Computed values

A nanosheet of PdPtS$_4$ (+1.5% in-plane biaxial strain) was studied in rev-vdW-DF2, where its m$_e$* equals 0.42 m_0.

Within SevenNet-l3i5 (machine-learned potential), La4N2O3 in Pnnm (remark: without LO-TO splitting) is found to have an ω$_{max}$(Γ) of 537 cm⁻¹.

Within GGA-PBEsol, WTiSi$_4$ in Amm2 (+2% strain along the [100] axis, no transverse cell relaxation) is found to have an average nearest-neighbor distance of 2.575 Å, a shortest Ti nearest-neighbour distance of 2.640 Å and a maximum distance from Ti to its first-shell neighbors of 2.697 Å.

As measured, ScYO3 (amorphous) has a band gap of 6.0 eV (film). ScYO$_3$ in Pm-3m was studied in HSE, where its computed bandgap energy equals 3.67 eV.

Within GGA-PBE, Al$_2$NP in P3m1 (+2.4% strain along the [1-100] axis, no transverse cell relaxation) (remark: doubtful: the k-mesh, or the interpolation on it, may be too coarse; without LO-TO splitting) is found to have an ω$_{max}$(Γ) of 623 cm⁻¹.

AgPdMg$_2$ in P4/mmm was studied in PET-OMat-S (machine-learned potential), where its softest optical mode frequency at q = 0 (negative if unstable) equals 93.03 cm⁻¹.

SnFeS$_3$ in R3m was studied in rev-vdW-DF2 (remark: not the ground state), where its density of electronic states g(E) within roughly 0.2 eV on either side of the Fermi level equals 0.845 states/eV per atom, its spin polarisation of the electronic states near the Fermi level equals -60.52 % and its maximum atom-resolved spin moment equals 1.231 μ_B.

Within GGA-PBEsol, SiO$_2$ in Pna2$_1$ (+1.2% strain applied along the [001] axis) is found to have a strain energy of 0.273 meV per atom and an applied uniaxial stress (σ > 0 for tension) of 0.710 GPa.